Simulation summary

| Crystal | Symmetry | System | Method | CBM depth below vacuum [eV] |
|---|---|---|---|---|
| GeSc2Te4(100) surface | I-4m2, #119 | thickness t = 8.9 Å | PBEsol | 4.2 |